Simulation summary

compound; symmetry; method; result
Ti6MnGa2; P-62m; r2SCAN; "Fermi-level DOS projected onto Ti 3d orbitals (per eV per Ti atom) 1.05; Fermi-level DOS projected onto Mn 3d orbitals (per eV per Mn atom) 0.54; Fermi-level DOS projected onto Ga 4s orbitals (per eV per Ga atom) 0.016; Fermi-level DOS projected onto Ga 4p orbitals (per eV per Ga atom) 0.29"
CaMn6P4; P-6m2; r2SCAN; "Fermi-level DOS projected onto Ca 3d orbitals (per eV per Ca atom) 0.20; Fermi-level DOS projected onto Mn 3d orbitals (per eV per Mn atom) 0.66; Fermi-level DOS projected onto P 3p orbitals (per eV per P atom) 0.18"
La3Ru3Ga; Cmcm; r2SCAN; "Fermi-level DOS projected onto La 5d orbitals (per eV per La atom) 0.42; Fermi-level DOS projected onto La 4f orbitals (per eV per La atom) 0.050; Fermi-level DOS projected onto Ru 4d orbitals (per eV per Ru atom) 0.64; Fermi-level DOS projected onto Ga 4s orbitals (per eV per Ga atom) 0.059; Fermi-level DOS projected onto Ga 4p orbitals (per eV per Ga atom) 0.36"
YMgPdIn; F-43m; r2SCAN; "Fermi-level DOS projected onto Y 4d orbitals (per eV per Y atom) 0.90; Fermi-level DOS projected onto Pd 4d orbitals (per eV per Pd atom) 0.32; Fermi-level DOS projected onto In 5s orbitals (per eV per In atom) 0.025; Fermi-level DOS projected onto In 5p orbitals (per eV per In atom) 0.53"